Simulation summary

r2SCAN with half a core hole predicts that an O atom (neighbours Zn at 1.84 Å (which has 3 O), Zn at 1.85 Å (4 O), Zn at 1.96 Å (4 O)) in low-density amorphous InGaZnO4 (4.75 g/cm³) (defect-free, quenched sample 6, 1 eV broadening, energy scale calibrated to ZnO's measured peak) (remark: not checked against measurements; a learned potential made the glass) has an O K-edge absorption cross section at the 1st of 2 peaks of 0.98 Mb and an oxygen K-edge photoabsorption cross section at peak 2 of 2 of 0.81 Mb.